Formula & Space group & Case & Functional & Remark & Surface energy [J/m²] \\
\hline
As2 La1 Mg1 Ni2(10-10) surface & P-3m1, #164 & thickness t = 10.7 Å & r²SCAN+rVV10 & - & 1.64 \\
Ba3 Cr1 N3(0001) surface & P6_3/m, #176 & thickness t = 13.5 Å & r2SCAN & - & 0.61 \\
Au5 Hf1(100) surface & C2/m, #12 & thickness t = 17.6 Å & r²SCAN+SOC & doubtful: it includes the strain energy of another functional's geometry & 1.17 \\
MgSc3Fe2 & P4/mmm & (110) surface, 11.0 Å film & r2SCAN & doubtful: a missing or small moment may come from starting with too little spin, or none & 0.99 \\
In2 Ir1 O6(001) surface & P4_2/mnm, #136 & thickness t = 9.8 Å & PBEsol & doubtful & 1.60 \\
LiBa2CuP2 & P-6m2 & (11-20) surface, 6.4 Å film & WC & doubtful: it includes the strain energy of another functional's geometry & 0.92 \\
TlHgCl3 & Pnma & (001) surface, 13.9 Å film & SevenNet-l3i5 (machine-learned potential) & - & 0.04 \\
Ba1 Cl4 Pb1(101) surface & P4/mmm, #123 & thickness t = 4.1 Å & PET-OMat-S (machine-learned potential) & - & 0.16 \\
MgY2 & P4/mmm & (110) surface, 7.8 Å film & r2SCAN & - & 1.01 \\
Sn2 Te5(100) surface & C2/m, #12 & thickness t = 5.8 Å & SevenNet-l3i5 (machine-learned potential) & - & 0.09 \\
Au1 Ca1 Ga1(100) surface & Imm2, #44 & thickness t = 9.0 Å & rMS-RPBEl & doubtful: it includes the strain energy of another functional's geometry & 0.94 \\
Ca1 Sr8(001) surface & I4/mmm, #139 & thickness t = 5.9 Å & BLYP & - & 0.40 \\
ordered Mg0.5Zn0.5O(100) surface & P-4m2, #115 & thickness t = 4.9 Å & LDA & doubtful: it includes the strain energy of another functional's geometry & 1.45 \\
alpha-PbCl2-type manganous fluoride(001) surface & - & thickness t = 3.4 Å & HSE06 & not the ground state & 0.05 \\
BaCoO3 (barium cobaltate) & Cmcm, #63 & (100) facet, thickness t = 8.5 Å & HSE06 & doubtful: it includes the strain energy of another functional's geometry & 0.63 \\
Pb5S2Se3 & Immm & (001) surface, 10.6 Å film & PBEsol & - & 0.55 \\
SnTe2 (tin ditelluride) & Pa-3, #205 & (110) facet, thickness t = 7.9 Å & PBEsol & - & 0.22 \\
Ca1 Ni1 Sr1 Zn1(11-20) surface & R3m, #160 & thickness t = 4.2 Å & HISS & doubtful: it includes the strain energy of another functional's geometry & 0.56 \\
Pd6CuAs & I4/mmm & (100) surface, 6.1 Å film & HSE06 & doubtful: it includes the strain energy of another functional's geometry & 1.24 \\
Cu2 In1 Pd8(100) surface & C2/m, #12 & thickness t = 19.8 Å & HSE06 & doubtful: it includes the strain energy of another functional's geometry & 1.53 \\
Te (tellurium) & P3_121, #152 & (0001) facet, thickness t = 7.9 Å & r2SCAN & - & 0.55 \\
In1 Se3 Y1(100) surface & P2_1/m, #11 & thickness t = 20.9 Å & r2SCAN & - & 0.21 \\
Ba3 Po1 Se2(11-20) surface & P-3m1, #164 & thickness t = 9.5 Å & PBEsol & - & 0.56 \\
Sc2RhGeSi & C2/m & (010) surface, 8.0 Å film & HSE06 & doubtful: it includes the strain energy of another functional's geometry & 2.05 \\